## BaSO4 (space group P21/m)
GGA-PBE results
heat of formation: -2.21 eV/atom
experiment: BaSO4 (barite, Pnma): formation enthalpy = -1465 kJ/mol (298 K)

## Li2HgSb (space group P4/nmm)
r²SCAN results
net magnetic moment μ: 0.00 μB per atom